Computed values

* Si(100)-(2×1), with one Cl on each dimer atom, C atom (in C6H18AlN3; bonded to 3 H and N; C-N 1.44 Å; one of 4 alike) of reacted Al(NMe2)3 (turned into C6H18AlClN3 (with Cl from the slab, on Si)), coverage 0.85 per nm²: r²SCAN ΔSCF on r²SCAN+rVV10 geometries (remark: its lab check passed, but had no case like this; other products may be lower) core-level C 1s binding energy (from the vacuum level of the adsorbate-free surface, calibrated to one measured line) 289.94 eV
* bare Ta(110), C atom (bonded to H and 2 C, and to 2 Ta of the surface) of intact adsorbed hexafluoroacetylacetone (enol), coverage 0.81 per nm²: RPBE ΔSCF on r²SCAN+rVV10 geometries (remark: its lab check passed, but had no case like this) core-level C 1s binding energy (from the Fermi level, calibrated to one measured line) 284.46 eV
* Ru(0001) (clean surface), C atom (bonded to 4 C; C-C 1.52 to 1.55 Å) of intact adsorbed 2,2,6,6-tetramethyl-3,5-heptanedione (enol), θ = 0.63 nm⁻²: r²SCAN ΔSCF on r²SCAN+rVV10 geometries (remark: its lab check passed, but had no case like this) core-level C 1s binding energy (from the Fermi level, calibrated to one measured line) 284.87 eV
* bare Al(111), C atom (bonded to 3 H and C; one of 2 alike) of intact adsorbed AlMe2(OiPr), coverage 0.91 per nm²: PBEsol ΔSCF on r²SCAN+rVV10 geometries (remark: its lab check passed, but had no case like this; the hole is probably overscreened in this small cell) core-level C 1s binding energy (from the Fermi level, calibrated to one measured line) 285.30 eV
* amorphous Al2O3 with 7.2 OH per nm², C atom (in C16H41N4Ta; bonded to N and 3 C) of reacted Ta(NtBu)(NEt2)3 (turned into C16H41N4Ta (with H2 from the slab, on O)), coverage 0.45 per nm²: PBEsol ΔSCF on r²SCAN+rVV10 geometries (remark: its lab check passed, but had no case like this; one small patch, and a learned potential made the glass; the surface is metastable, as it has a lower form; other products may be lower) core-level C 1s binding energy (from the vacuum level of the adsorbate-free surface, calibrated to one measured line) 290.85 eV
* hydroxylated wurtzite ZnO(10-10), with 3.0 terminal OH, 3.0 bridging OH and 3.0 H2O per nm² of surface, C atom (in C4H12NSi; bonded to 2 H, N and C; one of 2 alike) of the adsorbed product of the step O-H* + SiH2(NEt2)2 → O-SiH2(NEt2)* + HNEt2, θ = 0.75 nm⁻²: HSE06 ΔSCF on r²SCAN+rVV10 geometries (remark: its lab check passed, but had no case like this; the product may have lower forms) core-level C 1s binding energy (from the vacuum level of the adsorbate-free surface, calibrated to one measured line) 290.18 eV
* bare zinc-blende ZnS(110), C atom (bonded to H and 2 C) of intact adsorbed acetylacetone (enol), coverage 0.82 per nm²: PBEsol ΔSCF on r²SCAN+rVV10 geometries (remark: its lab check passed, but had no case like this; less sure, as electrons probably drifted into a level that the hole pulls down) core-level C 1s binding energy (from the vacuum level of the adsorbate-free surface, calibrated to one measured line) 290.56 eV
* bare TiN (100) substrate, C atom (bonded to 3 H and C; one of 4 alike) of intact adsorbed Hf(NEtMe)4, θ = 0.56 nm⁻²: PBEsol ΔSCF on r²SCAN+rVV10 geometries (remark: its lab check passed, but had no case like this; the hole is probably overscreened in this small cell; a charge-transfer final state, so the main line may lie higher) core-level C 1s binding energy (from the Fermi level, calibrated to one measured line) 286.17 eV
* bare Si0.5Ge0.5(100), with buckled dimers (p(2×2)), C atom (in C4H10AlO; bonded to 3 H and C; one of 2 alike) of reacted AlMe2(OiPr) (split into C4H10AlO (on Ge and Si) and CH3 (on Si)), coverage 0.82 per nm²: r²SCAN ΔSCF on r²SCAN+rVV10 geometries (remark: its lab check passed, but had no case like this; one random arrangement of the alloy; other products may be lower) core-level C 1s binding energy (from the vacuum level of the adsorbate-free surface, calibrated to one measured line) 290.36 eV
* HfO2 (amorphous, bare surface), C atom (in C2H5S; bonded to 3 H and C) of reacted EtSH (split into C2H5S (on Hf) and H (on O)), θ = 0.84 nm⁻²: PBEsol ΔSCF on r²SCAN+rVV10 geometries (remark: its lab check passed, but had no case like this; one small patch, and a learned potential made the glass; other products may be lower) core-level C 1s binding energy (from the vacuum level of the adsorbate-free surface, calibrated to one measured line) 289.74 eV
* amorphous SiO2 with 4.1 F atoms/nm², C atom (bonded to 3 H and N; one of 2 alike) of intact adsorbed 1,3-dimethylimidazol-2-ylidene, θ = 0.69 nm⁻²: PBEsol ΔSCF on r²SCAN+rVV10 geometries (remark: its lab check passed, but had no case like this; one small patch, and a learned potential made the glass; the surface is metastable, as it has a lower form) core-level C 1s binding energy (from the vacuum level of the adsorbate-free surface, calibrated to one measured line) 292.21 eV
* Pd(111) (clean surface), C atom (in C2H5Al; bonded to 3 H and C) of reacted AlEt3 (split into C2H5Al (on Pd) and 2 × C2H5 (on Pd)), θ = 0.95 nm⁻²: PBEsol ΔSCF on r²SCAN+rVV10 geometries (remark: its lab check passed, but had no case like this; other products may be lower; a charge-transfer final state, so the main line may lie higher) core-level C 1s binding energy (from the Fermi level, calibrated to one measured line) 284.48 eV
* bare (10-10)-oriented β-Si3N4 surface, C atom (in C2H5; bonded to 3 H and C) of reacted ZnEt2 (split into C2H5Zn (on N) and C2H5 (on Si)), θ = 0.76 nm⁻²: HSE06 ΔSCF on r²SCAN+rVV10 geometries (remark: its lab check passed, but had no case like this; other products may be lower) core-level C 1s binding energy (from the vacuum level of the adsorbate-free surface, calibrated to one measured line) 290.45 eV
* clean, distorted cubic TaN(100) surface, C atom (bonded to 3 H and S) of intact adsorbed MeSH, θ = 0.65 nm⁻²: RPBE ΔSCF on r²SCAN+rVV10 geometries (remark: its lab check passed, but had no case like this; the thin slab distorts; the surface is metastable, as it has a lower form; the slab is probably too thin, so it may be 0.4 eV off) core-level C 1s binding energy (from the Fermi level, calibrated to one measured line) 286.07 eV
* bare diamond(100), with symmetric dimers (2×1), C atom (in CH3; bonded to 3 H, and to C of the surface) of reacted AlMe2Cl (split into CH2AlCl (on C), CH3 (on C) and H (on C)), θ = 0.99 nm⁻²: PBEsol ΔSCF on r²SCAN+rVV10 geometries (remark: its lab check passed, but had no case like this; other products may be lower) core-level C 1s binding energy (from the vacuum level of the adsorbate-free surface, calibrated to one measured line) 290.34 eV, core-level C 1s binding-energy shift (relative to the substrate's own line) -0.72 eV
* pristine p(2×2)-reconstructed Ge(100) with buckled dimers, C atom (bonded to 3 H and Si; one of 6 alike) of intact adsorbed SiMe3(NHSiMe3), θ = 0.78 nm⁻²: HSE06 ΔSCF on r²SCAN+rVV10 geometries (remark: its lab check passed, but had no case like this) core-level C 1s binding energy (from the vacuum level of the adsorbate-free surface, calibrated to one measured line) 289.43 eV
* hydroxylated bixbyite In2O3(111) surface with 3.4 bridging OH groups per nm², C atom (in C12H33HfN4; bonded to 3 H and N; C-N 1.46 Å; one of 3 alike) of reacted Hf(NEtMe)4 (turned into C12H33HfN4 (with H from the slab, on O)), θ = 0.56 nm⁻²: r²SCAN ΔSCF on r²SCAN+rVV10 geometries (remark: its lab check passed, but had no case like this; other products may be lower) core-level C 1s binding energy (from the vacuum level of the adsorbate-free surface, calibrated to one measured line) 289.97 eV
* hydroxylated monoclinic ZrO2(-111), with 4.5 bridging OH per nm², C atom (bonded to N and 2 C; C-N 1.37 Å, C-C 1.40 to 1.41 Å) of intact adsorbed benzotriazole, coverage 0.75 per nm²: PBEsol ΔSCF on r²SCAN+rVV10 geometries (remark: its lab check passed, but had no case like this; at best metastable, as a reacted form is lower; a bond of the surface opens) core-level C 1s binding energy (from the vacuum level of the adsorbate-free surface, calibrated to one measured line) 290.62 eV
* Mo(110) slab with a p(2×1) array of O adatoms in threefold-coordinated hollows (½ monolayer), C atom (bonded to 2 F, and to 2 Mo of the surface) of intact adsorbed CF2, θ = 0.89 nm⁻²: RPBE ΔSCF on r²SCAN+rVV10 geometries (remark: its lab check passed, but had no case like this) core-level C 1s binding energy (from the Fermi level, calibrated to one measured line) 286.03 eV
* hydroxylated MgO(111) surface with 13.1 bridging OH groups per nm², C atom (bonded to 2 F, and to O of the surface) of intact adsorbed CF2, θ = 1.09 nm⁻²: HSE06 ΔSCF on r²SCAN+rVV10 geometries (remark: its lab check passed, but had no case like this; at best metastable, as a reacted form is lower) core-level C 1s binding energy (from the vacuum level of the adsorbate-free surface, calibrated to one measured line) 291.70 eV
* hydroxylated (0001) surface of hexagonal La2O3 with 10.0 OH groups per nm², C atom (bonded to H, N and C; one of 2 alike) of intact adsorbed pyridine, θ = 0.83 nm⁻²: HSE06 ΔSCF on r²SCAN+rVV10 geometries (remark: its lab check passed, but had no case like this; one of several forms of this termination; the surface is metastable, as it has a lower form; a little less sure, as it converged slowly) core-level C 1s binding energy (from the vacuum level of the adsorbate-free surface, calibrated to one measured line) 290.35 eV
* bare W(110), C atom (bonded to H and 2 C; one of 2 alike) of intact adsorbed MgCp2, coverage 0.88 per nm²: RPBE ΔSCF on r²SCAN+rVV10 geometries (remark: its lab check passed, but had no case like this; partly dissociated, with a bond stretched by over 18%) core-level C 1s binding energy (from the Fermi level, calibrated to one measured line) 284.27 eV
* hydroxylated rutile SnO2(110), with 4.7 terminal OH and 4.7 bridging OH per nm², C atom (in C4H10Ga; bonded to 2 H, C and Ga; one of 2 alike) of the adsorbed product of the step O-H* + GaEt3 → O-GaEt2* + C2H6, coverage 0.78 per nm²: r²SCAN ΔSCF on r²SCAN+rVV10 geometries (remark: its lab check passed, but had no case like this; the product may have lower forms) core-level C 1s binding energy (from the vacuum level of the adsorbate-free surface, calibrated to one measured line) 288.65 eV
* monoclinic HfO2(001) film with Ti3AlC(001) top and bottom electrodes, C atom (bonded to 5 Ti at 2.01 to 2.13 Å; 2.1 Å from the defect's centre; 2.0 Å into the electrode from the electrode's outer plane) at a Ti vacancy (in the electrode's outer plane) in a stack: LAK ΔSCF on r²SCAN geometries (remark: atoms' shifts narrowly missed their lab check; one small model of the interface; atoms move off their sites; the stack's own moments are left out) core-level C 1s binding energy (from the Fermi level, calibrated to one measured line) 281.63 eV, core-level C 1s binding-energy shift (relative to the mean line inside the electrode without the defect) -0.37 eV
* AlN(0001), with three F for every four top Al atoms, C atom (bonded to 2 O and C) of intact adsorbed acetic acid, coverage 1.00 per nm²: r²SCAN ΔSCF on r²SCAN+rVV10 geometries (remark: its lab check passed, but had no case like this; the slab has an unscreened polarization field; the slab's own field lowers the top's lines by roughly 0.55 eV against the substrate's; a bond of the surface opens; less sure, as electrons probably drifted into a level that the hole pulls down) core-level C 1s binding energy (from the vacuum level of the adsorbate-free surface, calibrated to one measured line) 296.66 eV
* NH2-, OH- and NH-terminated amorphous Si2N2O (1.7, 3.4 and 3.4 per nm², respectively), C atom (in C2HF3O2; bonded to 2 O and C, and to N of the surface) of reacted CF3COOH (inserted into a surface Si-N bond), θ = 0.85 nm⁻²: HSE06 ΔSCF on r²SCAN+rVV10 geometries (remark: its lab check passed, but had no case like this; one small patch, and a learned potential made the glass; the surface is metastable, as it has a lower form; other products may be lower) core-level C 1s binding energy (from the vacuum level of the adsorbate-free surface, calibrated to one measured line) 294.98 eV
* hydroxylated anatase TiO2(001), with 4.7 terminal OH per nm², C atom (bonded to H, 2 C and Hf; one of 5 alike) of intact adsorbed HfCp(NMe2)3, coverage 0.78 per nm²: PBEsol ΔSCF on r²SCAN+rVV10 geometries (remark: its lab check passed, but had no case like this; the real surface's full reconstruction is left out; at best metastable, as a reacted form is lower) core-level C 1s binding energy (from the vacuum level of the adsorbate-free surface, calibrated to one measured line) 290.22 eV
* bare GaAs (110) substrate, C atom (in C6H18N3Ti; bonded to 3 H and N; one of 6 alike) of the adsorbed product of the step Ti(NMe2)4 → Ti(NMe2)3* + NMe2*, θ = 0.74 nm⁻²: r²SCAN ΔSCF on r²SCAN+rVV10 geometries (remark: its lab check passed, but had no case like this; the product may have lower forms) core-level C 1s binding energy (from the vacuum level of the adsorbate-free surface, calibrated to one measured line) 290.83 eV
* bare Ir(111), C atom (in C10H9Co2O4; bonded to 2 C and 2 Co) of reacted dicobalt hexacarbonyl tert-butylacetylene (split into C10H9Co2O4 (on Ir), 2 × CO (on Ir) and H (on Ir)), coverage 0.63 per nm²: r²SCAN ΔSCF on r²SCAN+rVV10 geometries (remark: its lab check passed, but had no case like this; other products may be lower) core-level C 1s binding energy (from the Fermi level, calibrated to one measured line) 283.38 eV
* bare Cu(111), C atom (bonded to H and 2 C, and to Cu of the surface; one of 2 alike) of intact adsorbed ScCp3, coverage 1.14 per nm²: RPBE ΔSCF on r²SCAN+rVV10 geometries (remark: its lab check passed, but had no case like this; partly dissociated, with a bond stretched by over 18%) core-level C 1s binding energy (from the Fermi level, calibrated to one measured line) 284.21 eV
* Ta2O5 (amorphous, 4.7 surface OH per nm²), C atom (bonded to H, N and C; one of 2 alike) of intact adsorbed pyridine, θ = 0.79 nm⁻²: HSE06 ΔSCF on r²SCAN+rVV10 geometries (remark: its lab check passed, but had no case like this; one small patch, and a learned potential made the glass; the surface is metastable, as it has a lower form) core-level C 1s binding energy (from the vacuum level of the adsorbate-free surface, calibrated to one measured line) 290.54 eV
* hydroxylated β-Ga2O3(010), with 5.8 terminal OH and 5.8 bridging OH per nm², C atom (in C2H5O; bonded to 2 H, O and C) of the adsorbed product of the step OH* + EtOH → OEt* + H2O, coverage 0.73 per nm²: r²SCAN ΔSCF on r²SCAN+rVV10 geometries (remark: its lab check passed, but had no case like this; the product may have lower forms) core-level C 1s binding energy (from the vacuum level of the adsorbate-free surface, calibrated to one measured line) 290.92 eV